Calculations on an N atom (bonded to O, and to Ru of the surface) of intact adsorbed NO on bare RuAl(110) (coverage 1.00 per nm²) with RPBE ΔSCF on r²SCAN+rVV10 geometries (remark: not checked against measurements; at best metastable, as a reacted form is lower) yield a N 1s binding energy shift relative to N bonded to 3 H in gas-phase NH3, with the work function of the adsorbate-free surface added of -0.70 eV.
Calculations on an N atom (bonded to 2 H and N, and to Ga of the surface; donating 2 H bonds to O) of intact adsorbed N2H4 on amorphous InGaZnO4 with a surface OH density of 6.9 nm⁻² (coverage 0.86 per nm²) with PBEsol ΔSCF on r²SCAN+rVV10 geometries (remark: not checked against measurements; one small patch, and a learned potential made the glass; the surface is metastable, as it has a lower form) yield a N 1s binding energy shift relative to N bonded to 2 H and N in gas-phase N2H4 of -0.96 eV.
Calculations on an N atom (in C12H31N4W; bonded to 2 C and W) of reacted W(NtBu)2(NMe2)2 (turned into C12H31N4W (with H from the slab, on O)) on silanol-terminated α-quartz SiO2(0001) slab (geminal SiOH: 9.7 nm⁻²) (coverage 0.70 per nm²) with r²SCAN ΔSCF on r²SCAN+rVV10 geometries (remark: not checked against measurements; other products may be lower) yield a core-level N 1s binding-energy shift (relative to N bonded to 2 C and W in gaseous W(NtBu)2(NMe2)2) of -0.41 eV, an initial-state part of the N 1s shift (relative to N bonded to 2 C and W in gaseous W(NtBu)2(NMe2)2) of 0.17 eV and a final-state (screening) part of the N 1s shift (relative to N bonded to 2 C and W in gaseous W(NtBu)2(NMe2)2) of -0.58 eV.
With PBEsol ΔSCF on r²SCAN+rVV10 geometries, we obtain for an N atom (bonded to 2 C, and to Si of the surface) of intact adsorbed pyridine on amorphous Si3N4 (NH2: 4.3 nm⁻², NH: 4.3 nm⁻²) (coverage 0.86 per nm²) (remark: not checked against measurements; one small patch, and a learned potential made the glass; the surface is metastable, as it has a lower form; less sure, as electrons probably drifted into a level that the hole pulls down) a core-level N 1s binding-energy shift (relative to N bonded to 2 C in gaseous pyridine) of -0.50 eV.
With PBEsol ΔSCF on r²SCAN+rVV10 geometries, we obtain for an N atom (in H7NSi3; bonded to 3 Si, and to Al of the surface) of reacted trisilylamine (split into H7NSi3 (on Al and Ni) and 2 × H (on Ni)) on clean NiAl(110) (coverage 1.08 per nm²) (remark: not checked against measurements; other products may be lower) a N 1s binding energy shift relative to N bonded to 3 Si in gas-phase SiH3(NSi2H6), with the work function of the adsorbate-free surface added of -1.30 eV.
With HSE06 ΔSCF on r²SCAN geometries, we obtain for a Sn-on-Ga substitution adjacent to a missing N atom (SnGa–VN) in wurtzite GaN (charge 0, atom: N with 3 Ga at 1.96 to 1.98 Å and 1 Sn at 2.17 Å, 2.2 Å from the defect) (remark: such values missed their lab check) a ΔEB(N 1s) relative to the perfect crystal of 0.14 eV.
Calculations on an N atom (in C6H19N3Sn; bonded to H, 2 C and Sn; donating an H bond to O) of reacted Sn(NMe2)4 (split into C6H19N3Sn (with H from the slab, on Si) and C2H6N (on Si)) on Si(100)-(2×1) slab with one OH at the same end of every dimer in a row and one H at the opposite end (coverage 0.85 per nm²) with r²SCAN ΔSCF on r²SCAN+rVV10 geometries (remark: not checked against measurements; other products may be lower) yield a N 1s CLS w.r.t. N coordinated to 2 C and 1 Sn in a free Sn(NMe2)4 molecule of 0.94 eV, a ΔBE_initial(N 1s) vs. N bonded to 2 C and Sn in Sn(NMe2)4(g) of 2.07 eV and a final-state (screening) part of the N 1s shift (relative to N bonded to 2 C and Sn in gaseous Sn(NMe2)4) of -1.13 eV.
Calculations on an N atom (in H3N2; bonded to H and N, and to 2 Ru of the surface) of the adsorbed product of the step N2H4 → NHNH2* + H* (N2H4 dissociates at a bond to H) on O(2×2)/Ru(0001) surface with hcp-site O at 1/4 ML coverage (coverage 0.99 per nm²) with PBEsol ΔSCF on r²SCAN+rVV10 geometries (remark: not checked against measurements; the product may have lower forms) yield a binding-energy shift ΔEB of the N 1s level from that of N bound to 2 H and one N in gaseous N2H4 after addition of the adsorbate-free surface's work function φ of -1.18 eV.
Calculations on an N atom (in C2H6N; bonded to 2 C, and to 2 Hf of the surface) of the adsorbed product of the step SiMe3(NMe2) → SiMe3* + NMe2* on clean monoclinic HfO2(-111) surface (coverage 0.76 per nm²) with PBEsol ΔSCF on r²SCAN+rVV10 geometries (remark: not checked against measurements; the product may have lower forms) yield a N 1s core-level shift (CLS) from the N site with 2 C and one Si as nearest neighbors in an isolated DMATMS molecule of -0.82 eV.
With r²SCAN ΔSCF on HSE06 geometries, we obtain for an N atom (bonded to 3 Si at 1.72 to 1.93 Å; 1.9 Å from the defect's centre; 1.3 Å into the amorphous Si3N4 from the interface) at a Si dangling bond (backed by three N) (charge -1; 2.3 Å into the amorphous Si3N4 from the interface) in a stack of SiO2/Si3N4 stack (structure 2) (remark: atoms' shifts narrowly missed their lab check; one small model of the interface) a N 1s core-level shift relative to the same atom in the defect-free structure of -1.47 eV.
With r²SCAN ΔSCF, we obtain for a N-on-O substitution (NO) in rhombohedral perovskite LaAlO3 (charge +3, atom: N with 2 O at 1.46 to 1.51 Å, 1 Al at 1.83 Å and 2 La at 2.41 to 2.66 Å, part of the defect) (remark: such values missed their lab check) a ΔEB(N 1s) relative to N_O (q = -1) of 6.80 eV, a N 1s initial-state CLS vs. N_O (q = -1) of 6.11 eV and a final-state relaxation contribution to the N 1s BE shift (reference: N on the O sublattice at charge -1) of 0.69 eV.
With r²SCAN ΔSCF on r²SCAN+rVV10 geometries, we obtain for an N atom (in C9H24HfN3; bonded to 2 C and Hf; one of 3 alike) of the adsorbed product of the step N-H* + Hf(NEtMe)4 → N-Hf(NEtMe)3* + HNEtMe on AlN(10-10), with one NH2 on each top Al and one H on each top N (coverage 1.08 per nm²) (remark: not checked against measurements; the product may have lower forms) a nitrogen 1s core-level shift (CLS) from the N site with 2 C and one Hf as nearest neighbours in an isolated Hf(NEtMe)4 molecule of -1.53 eV, an initial-state term ΔE_init of the N 1s binding-energy shift from N with 2 C and one Hf as nearest neighbours in Hf(NEtMe)4 vapour of -0.63 eV and a ΔBE_final-state(N 1s) relative to N bonded to 2 C and Hf in TEMAHf(g) of -0.90 eV.